crystal & case & method & remark & Si–N bond length of the newly formed bond in the product [angstrom] \\
\hline
SiOCH, modeled as methylated amorphous SiO$_2$ with 2.8 Si-CH$_3$ and 1.4 OH per nm² & reaction OH* + BuNH2 → C4H10N* + H2O (BuNH2 = butylamine), simulation cell cross-section 1.45 nm² & r2SCAN+rVV10 & one patch of a glass that a learned potential made; the slab may have a lower form & 1.69 \\